Compound  System  Functional  Remark  Result
single gas-phase pair of neutral Sb and Au atoms  spin-polarized (unrestricted), lowest state found  scalar-relativistic LDA  unlike r2SCAN's  net number of unpaired spins at a separation of 0.4 Å 0.00
SiCl2F* → SiCl2* + F* step on ruthenium/silicon-terminated CsCl-type RuSi(110)  -  rev-vdW-DF2  -  F-Si separation at the saddle point for the dissociating bond 2.80 angstrom; rigid-slab imaginary frequency at the first-order saddle point, given as a positive number 18 1/cm; Bader charge on the adsorbate in the transition state (net) -0.60 e; zero-point energy correction to the forward activation energy -0.02 eV